First-principles data

* tetragonal SrCa2Au3 [P4/mmm], (101) face, thickness t = 13.8 Å: r²SCAN mean distance to the nearest neighbour 3.055 Å, distance between the film's outermost nuclei 12.52 Å, shortest distance between two atoms 2.976 Å
* tetragonal Pb2Sn2S3Se [P4mm], (110) face, thickness t = 11.7 Å: HSE06 mean distance to the nearest neighbour 2.647 Å, distance between the film's outermost nuclei 9.284 Å, shortest distance between two atoms 2.553 Å
* tetragonal Ti3MoGa2 [P4/mmm], (110) face, thickness t = 4.5 Å: r²SCAN mean distance to the nearest neighbour 2.677 Å, distance between the film's outermost nuclei 2.711 Å, shortest distance between two atoms 2.591 Å
* Cd3ZnS3Se [Cm], (010) surface, 8.1 Å film: HSE06 mean distance to the nearest neighbour 2.417 Å, distance between the film's outermost nuclei 6.745 Å, shortest distance between two atoms 2.271 Å
* NiAuIn2, (11-20) film, ca. 8 Å thick, outermost indium exchanged for aluminum: GGA-PBEsol mean distance to the nearest neighbour 2.473 Å, height between the outermost atoms 6.021 Å, distance from a replaced site to the nearest atom of the rest of the film 2.367 Å
* Pb4SnS5 [I4/m], (100) surface, 9.3 Å film: HSE06 mean distance to the nearest neighbour 2.687 Å, distance between the film's outermost nuclei 8.451 Å, shortest distance between two atoms 2.631 Å
* orthorhombic FeCo3Ge [Cmcm], (001) face, thickness t = 7.9 Å: GGA-PBEsol mean distance to the nearest neighbour 2.362 Å, distance between the film's outermost nuclei 6.293 Å, shortest distance between two atoms 2.325 Å
* NbWTe4 [Cm], sheet, 1 layer: rev-vdW-DF2 mean distance to the nearest neighbour 2.751 Å, height between the outermost atoms 3.855 Å, lattice constant a 3.573 Å, lattice constant b 6.195 Å